Computed values

SnPt2BaAs (P21/m, no. 11) by r²SCAN => volume-normalized absorption cross section of a small nanosphere in water (400–700 nm) 25 μm²/μm³, volume-normalized absorption cross section of a small nanosphere in water (700–1350 nm) 5.2 μm²/μm³
FeSc3 (Pnma, no. 62) by r²SCAN => intraband plasma frequency 1.17 eV, Fermi velocity vF (rms) 1.45 ×10⁵ m/s, ρλ 55.3 ×10⁻¹⁶ Ω m², minimum plasma frequency 1.01 eV, maximum Drude plasma frequency 1.36 eV, ρλ along the most favorable axis 40.2 ×10⁻¹⁶ Ω m²
SnMnCs2O4 (I-4, no. 82) by r2SCAN+U => me* (∥ ab) 0.42 m0, effective electron mass in the c direction 0.40 m0
GeSbS (C2/m) by HSE06 => calculated Eg^SOC 0.00 eV
GaSrSb (Pnma, no. 62) by r2SCAN+rVV10 => volume-normalized absorption cross section of a small nanosphere in water (400–700 nm) 12 μm²/μm³, volume-normalized absorption cross section of a small nanosphere in water (700–1350 nm) 4.8 μm²/μm³
Co3Mg2P (P63/mmc, no. 194) by r²SCAN => avg. Bader charge (Mg) 1.60 e, avg. Bader charge (Co) -0.66 e, avg. Bader charge (P) -1.24 e
Ni2AgSe3 (P-3m1, no. 164) by r²SCAN => bulk elastic modulus 65 GPa
C32H24N2O2 (P-1, no. 2) by r2SCAN+rVV10 shifted to the HSE06 gap => direct absorption edge (α = 1 μm⁻¹) 3.24 eV, calculated absorption onset relative to the band gap 0.02 eV, direct absorption edge (α = 10 μm⁻¹) 3.26 eV, α_direct at λ = 589 nm 0.00 per μm, ideal solar cell efficiency for a 0.5 μm thick absorber with direct absorption only 2.6 %